orthorhombic intermetallic CaNi in Pnma, No. 62 by r2SCAN → electric field gradient Vzz at Ca -2.62 ×10²¹ V/m², calcium electric field gradient (EFG) asymmetry parameter 0.19, magnitude of the Ca quadrupole coupling constant 2.58 MHz, highest Ca NQR frequency 0.552 MHz, electric field gradient Vzz at Ni 2.51 ×10²¹ V/m², nickel electric field gradient (EFG) asymmetry parameter 0.11
tetragonal yttrium copper zinc silicide (YCuZnSi₂) in I4̄m2, No. 119 by r2SCAN → worst-axis resistivity scaling figure of merit ρ0 × λ 22.8 ×10⁻¹⁶ Ω m²
VWC in P3m1 by r2SCAN → n(V 3d) per atom summed over filled states 3.8, mean energy of the filled vanadium 3d states measured from the Fermi level -2.71 eV, n(W 5d) per atom summed over filled states 4.8, mean energy of the filled tungsten 5d states measured from the Fermi level -3.64 eV, n(C 2p) per atom summed over filled states 3.3, mean energy of the filled carbon 2p states measured from the Fermi level -5.48 eV
tetragonal intermetallic Ba₅In in P4/mmm, No. 123 by r2SCAN → partial DOS of Ba 5d states at EF per eV and Ba atom 0.37, partial DOS of In 5s states at EF per eV and In atom 0.029, partial DOS of In 5p states at EF per eV and In atom 0.58